{"formula": "initially bare monoclinic HfO2(-111), after adding 5.3 HF per nm²", "case": "one impact of a neutral 25 eV Ar atom, projectile launched perpendicular to the surface, aimed to miss hydrogen 0.8 Å deep by 1.68 Å and oxygen 1.7 Å deep by 1.51 Å, 0 K substrate, depths taken from the highest host atom, negative above it", "xc": "r²SCAN molecular dynamics", "remark": "the total energy wasn't well conserved; one trajectory, not a mean", "kinetic energy (KE) of the bombarding particle after 1.2 fs [eV]": 25.04, "kinetic energy (KE) of the bombarding particle after 7.1 fs [eV]": 25.06, "kinetic energy (KE) of the bombarding particle after 13 fs [eV]": 24.88, "kinetic energy (KE) of the bombarding particle after 18.9 fs [eV]": 23.51, "kinetic energy (KE) of the bombarding particle after 26.2 fs [eV]": 13.70, "kinetic energy (KE) of the bombarding particle after 31.7 fs [eV]": 0.55}
{"formula": "α-quartz SiO2(0001) with 9.7 geminal silanols per nm², F-substituted at 6.3 OH sites per nm²", "case": "one impact of a neutral 25 eV Ar atom, 0° incidence (along the surface normal), flight line 0.42 Å from F at the top and 1.70 Å from H 0.1 Å beneath the top, slab temperature 0 K, depth = distance below the highest host atom, negative if above", "xc": "r²SCAN molecular dynamics", "remark": "the total energy wasn't well conserved; one trajectory, not a mean", "kinetic energy (KE) of the bombarding particle after 71.2 fs [eV]": 0.88, "kinetic energy (KE) of the bombarding particle after 111.7 fs [eV]": 0.12, "kinetic energy (KE) of the bombarding particle after 152.2 fs [eV]": 0.22, "kinetic energy (KE) of the bombarding particle after 233.2 fs [eV]": 0.45, "kinetic energy (KE) of the bombarding particle after 273.7 fs [eV]": 0.46}
{"formula": "clean (100) surface of silicon with buckled dimers in a p(2×2) arrangement", "case": "one impact of a neutral 25 eV Cl atom, target at 0 K, bombarded at normal incidence, line of incidence 1.79 Å from Si in the surface plane and 0.84 Å from Si 1.4 Å beneath it, depth zero at the highest host atom, negative on the vacuum side", "xc": "r²SCAN molecular dynamics", "remark": "one trajectory, not a mean", "kinetic energy (KE) of the bombarding particle after 32.5 fs [eV]": 14.66, "kinetic energy (KE) of the bombarding particle after 33.5 fs [eV]": 13.38, "kinetic energy (KE) of the bombarding particle after 62.6 fs [eV]": 3.93, "kinetic energy (KE) of the bombarding particle after 143.9 fs [eV]": 0.23, "kinetic energy (KE) of the bombarding particle after 282.7 fs [eV]": 1.09, "kinetic energy (KE) of the bombarding particle after 378.7 fs [eV]": 0.14}
{"formula": "rearranged form of amorphous Si3N4 with NH2 and NH", "case": "one impact of a neutral 35 eV Ar atom, incident along the normal, on a line that passes 1.12 Å from N 4.2 Å below the top and 0.41 Å from Si 5.2 Å below the top, slab at 0 K, depths below the host's highest atom, negative above it", "xc": "r²SCAN molecular dynamics", "remark": "one trajectory, not a mean; a learned potential made the glass", "kinetic energy (KE) of the bombarding particle after 1 fs [eV]": 35.01, "kinetic energy (KE) of the bombarding particle after 6 fs [eV]": 34.95, "kinetic energy (KE) of the bombarding particle after 11 fs [eV]": 34.75, "kinetic energy (KE) of the bombarding particle after 16 fs [eV]": 34.41, "kinetic energy (KE) of the bombarding particle after 21.1 fs [eV]": 34.03, "kinetic energy (KE) of the bombarding particle after 26.2 fs [eV]": 32.69}
{"formula": "slab of Si0.5Ge0.5(100)-(2×1) with one Cl at each end of every surface dimer", "case": "one impact of a neutral 50 eV Ar atom, incidence: normal, impact parameters: 1.58 Å (Cl, 1.9 Å above origin) and 1.82 Å (Si, 2.5 Å below origin), slab temperature: 0 K, depth origin: topmost host atom, positive downward", "xc": "r²SCAN molecular dynamics", "remark": "one trajectory, not a mean", "kinetic energy (KE) of the bombarding particle after 0.8 fs [eV]": 50.02, "kinetic energy (KE) of the bombarding particle after 5 fs [eV]": 49.97, "kinetic energy (KE) of the bombarding particle after 9.2 fs [eV]": 49.36, "kinetic energy (KE) of the bombarding particle after 13.5 fs [eV]": 46.62, "kinetic energy (KE) of the bombarding particle after 17.9 fs [eV]": 40.99, "kinetic energy (KE) of the bombarding particle after 22.6 fs [eV]": 37.76}
{"formula": "bare a-Al2O3 surface", "case": "one impact of a neutral 35 eV Ar atom, normal incidence, aimed at a point 0.1 Å from the middle of the widest gap between the top atoms, trajectory passing 0.60 Å from O 1.6 Å below the top and 1.78 Å from Al 1.7 Å below the top, slab at 0 K, depth measured down from the host's highest atom, negative above it", "xc": "r²SCAN molecular dynamics", "remark": "one trajectory, not a mean; a learned potential made the glass", "kinetic energy (KE) of the bombarding particle after 32.8 fs [eV]": 7.47, "kinetic energy (KE) of the bombarding particle after 45.5 fs [eV]": 3.24, "kinetic energy (KE) of the bombarding particle after 101.2 fs [eV]": 1.41, "kinetic energy (KE) of the bombarding particle after 148.7 fs [eV]": 2.10, "kinetic energy (KE) of the bombarding particle after 202.8 fs [eV]": 2.98, "kinetic energy (KE) of the bombarding particle after 237.3 fs [eV]": 2.94}
{"formula": "(100) face of TiN with no adsorbed species", "case": "one impact of a neutral 5 eV Cl atom, 0° incidence (along the surface normal), flight line 1.08 Å from N at the top and 1.12 Å from Ti 0.2 Å beneath the top, slab temperature 0 K, depth = distance below the highest host atom, negative if above", "xc": "r²SCAN molecular dynamics", "remark": "one trajectory, not a mean", "kinetic energy (KE) of the bombarding particle after 91.7 fs [eV]": 2.77, "kinetic energy (KE) of the bombarding particle after 107.9 fs [eV]": 2.34, "kinetic energy (KE) of the bombarding particle after 128.3 fs [eV]": 1.81, "kinetic energy (KE) of the bombarding particle after 150.7 fs [eV]": 1.45, "kinetic energy (KE) of the bombarding particle after 173.1 fs [eV]": 1.24}
{"formula": "single MoS2 sheet", "case": "one impact of a neutral 25 eV Kr atom, normal incidence, impact parameters 1.44 and 1.89 Å to two top-layer S atoms, slab at 0 K, depth measured from the topmost host atom, positive inward", "xc": "r²SCAN molecular dynamics", "remark": "one trajectory, not a mean", "kinetic energy (KE) of the bombarding particle after 95 fs [eV]": 0.08, "kinetic energy (KE) of the bombarding particle after 167.2 fs [eV]": 3.92, "kinetic energy (KE) of the bombarding particle after 186 fs [eV]": 6.81, "kinetic energy (KE) of the bombarding particle after 201.9 fs [eV]": 7.92, "kinetic energy (KE) of the bombarding particle after 231.7 fs [eV]": 8.40}